Calculated properties

p(2×1)-O/Mo(110) (0.5 ML, threefold hollow), reacted XeF2 (split into Xe (with no bond to the surface) and 2 × F (on Mo)), at a coverage of 0.89/nm² / r2SCAN on r2SCAN+rVV10 geometries (remark: other products may be lower) / Φ (with adsorbate) 5.25 eV
adsorbate-free Rh(111), reacted Mo(CO)6 (split into C4MoO4 (on Rh) and 2 × CO (on Rh)), at a coverage of 1.01/nm² / r2SCAN on r2SCAN+rVV10 geometries (remark: other products may be lower) / Φ (with adsorbate) 6.01 eV
bare Al(111), reacted SiH2Cl2 (split into ClH2Si (on Al) and Cl (on Al)), coverage 0.91 per nm² / r2SCAN on r2SCAN+rVV10 geometries (remark: other products may be lower) / Φ (with adsorbate) 4.59 eV
Ru(0001), with a quarter layer of O in hcp hollows (2×2), reacted GaMe3 (split into CH3Ga (on Ru) and 2 × CH3 (on Ru)), coverage 0.99 per nm² / r2SCAN on r2SCAN+rVV10 geometries (remark: other products may be lower) / Φ (with adsorbate) 4.73 eV
Ir(111)-(2×2) with 0.25 ML of O in fcc sites, intact adsorbed Ru(EtCp)2, at a coverage of 0.98/nm² / r2SCAN on r2SCAN+rVV10 geometries (remark: partly dissociated, with a bond stretched by over 18%) / Φ (with adsorbate) 3.70 eV
adsorbate-free Cu(111), intact adsorbed GaMe, at a coverage of 1.14/nm² / r2SCAN on r2SCAN+rVV10 geometries / Φ (with adsorbate) 4.33 eV
NiAl(110) (clean surface), intact adsorbed SiMe3F, at a coverage of 1.08/nm² / r2SCAN on r2SCAN+rVV10 geometries / Φ (with adsorbate) 3.57 eV
TiN(100) (clean surface), intact adsorbed HCOOH, at a coverage of 0.86/nm² / r2SCAN on r2SCAN+rVV10 geometries (remark: at best metastable, as a reacted form is lower) / Φ (with adsorbate) 2.66 eV
RuAl(110) (clean surface), reacted SiH3 (split into SiH (on Ru) and 2 × H (on Ru)), at a coverage of 1.00/nm² / r2SCAN on r2SCAN+rVV10 geometries (remark: other products may be lower) / Φ (with adsorbate) 4.62 eV
clean CoSi2(111) with the surface stacking sequence Si/Co/Si, intact adsorbed Mo(CO)6, at a coverage of 0.91/nm² / r2SCAN on r2SCAN+rVV10 geometries (remark: at best metastable, as a reacted form is lower) / Φ (with adsorbate) 4.79 eV
clean C54-TiSi2(001), intact adsorbed Si2Cl6, at a coverage of 0.64/nm² / r2SCAN on r2SCAN+rVV10 geometries (remark: the thin slab distorts; the surface is metastable, as it has a lower form; partly dissociated, with a bond stretched by over 18%; at best metastable, as a reacted form is lower; a bond of the surface opens) / Φ (with adsorbate) 4.48 eV
bare Co(0001), intact adsorbed MeCHO, coverage 1.19 per nm² / r2SCAN on r2SCAN+rVV10 geometries / Φ (with adsorbate) 4.28 eV
bare Pnma-NiSi(010) (shortest cell edge along b), intact adsorbed NF3, at a coverage of 0.89/nm² / r2SCAN on r2SCAN+rVV10 geometries (remark: the thin slab distorts; the surface is metastable, as it has a lower form; at best metastable, as a reacted form is lower) / Φ (with adsorbate) 4.57 eV
distorted form of the adsorbate-free c-TaN(100) surface, intact adsorbed O2, at a coverage of 0.65/nm² / r2SCAN on r2SCAN+rVV10 geometries (remark: the thin slab distorts; the surface is metastable, as it has a lower form; at best metastable, as a reacted form is lower) / Φ (with adsorbate) 3.75 eV